Q: What does HSE06 on r2SCAN+rVV10 geometries give for monoclinic (P21/c) Hf0.5Zr0.5O2 with Ce on 6.25% of the cation sites (clamped to the polar phase's (111) plane at -1% biaxial strain, in its own lowest orientation, one quasi-random Hf15Zr15Ce2O64 cell) (remark: not checked against measurements; the monoclinic phase is strongly distorted)?
A: The calculated E_g (counting any defect levels) is 4.1 eV.

Task: estimate the HSE06 result for wurtzite GaN alloyed with Yb at 8.33% of the cation sites (zero external stress, random alloy modelled by one Ga44Yb4N48 SQS) (remark: this method missed its lab check; 4f levels left out).
Answer: calculated E_g (counting any defect levels) 3.2 eV